## BaSn3 in P63/mmc
DFT (r2SCAN) results
K0: 33 GPa

## EuTa2W2C5 in R-3m
DFT (r2SCAN) results
formation energy per atom: -0.21 eV atom⁻¹

## Ni3Ge in I4/mmm
DFT (r2SCAN) results
remark: the magnetic order is undecided
magnetic moment per atom: 0.17 μB per atom

## LiAgIn2Se4 in I-4
DFT (r2SCAN) results
formation energy per atom: -0.79 eV atom⁻¹

## ScNbCo4 in F-43m
DFT (LDA) results
mass per unit volume: 8.55 g/cm3
density of states at the Fermi energy: 1.23 per eV per atom

## Li6B7C5 in P-62m
DFT-PBE results
mass per unit volume: 2.07 g/cm3
energy relative to the most stable decomposition products: 68 meV/atom
cohesive energy per atom: 5.44 eV atom⁻¹
density of states at the Fermi energy: 0.12 per eV per atom

## Rb2Mg(CO3)2 in R-3m
DFT (r2SCAN) results
volume: 13.1 Å^3/atom

## UOs2Si2 in I4/mmm, without spin polarization
DFT (r2SCAN) results
formation energy per atom: -0.58 eV atom⁻¹

## ZrTaP2 in P63/mmc
DFT (r2SCAN) results
volume: 17.3 Å^3/atom

## LaPd2B2C in I4/mmm
DFT (r2SCAN) results
mass per unit volume: 7.93 g/cm3
cohesive energy per atom: 5.93 eV atom⁻¹
density of states at the Fermi energy: 0.321 per eV per atom

## LiNiS2 in I-42d
DFT (r2SCAN) results
volume: 18.6 Å^3/atom

## KPdSbO5 in C2/m
r2SCAN+rVV10 results
shear modulus μ: 21 GPa
Young modulus: 56 GPa

## ZrBe2 in Fd-3m
DFT-PBE results
shear modulus μ: 64 GPa
Young modulus: 161 GPa

## Ba2PI in R-3m
hybrid DFT (HSE06) results
calculated band gap Eg: 2.01 eV

## BeSnF4 in P2/c
rev-vdW-DF2 results
mass per unit volume: 3.81 g/cm3

## PrHg4Zn2 in I4/mmm
DFT (r2SCAN) results
mass per unit volume: 11.72 g/cm3
energy relative to the most stable decomposition products: 144 meV/atom
density of states at the Fermi energy: 0.43 per eV per atom

## ScNi2H6 in P6/mmm, without spin polarization
DFT (r2SCAN) results
formation energy per atom: -0.30 eV atom⁻¹

## HoLuS3 in R3
r2SCAN+rVV10 results
remark: 4f levels left out
calculated band gap Eg: 2.60 eV

## CsCl-type LuAu
DFT-PBE results
formation energy per atom: -0.86 eV atom⁻¹

## Ba2MgMnO6 in Fm-3m
DFT-PBE results
magnetic moment per atom: 0.10 μB per atom

## AgNbSe2 in P63mc
r2SCAN+D4 results
mass per unit volume: 7.27 g/cm3
energy relative to the most stable decomposition products: 68 meV/atom

## Y3RhTe4 in Amm2
r2SCAN+rVV10 results
volume: 30.9 Å^3/atom

## CsClO4 in Pnma
DFT (r2SCAN) results
mass per unit volume: 3.32 g/cm3
energy relative to the most stable decomposition products: 16 meV/atom
cohesive energy per atom: 2.98 eV atom⁻¹
experimental value: density 3.327 g/cm³ (298 K)

## Eu6PbSnO2 in Fm-3m
DFT (r2SCAN) results
K0: 55 GPa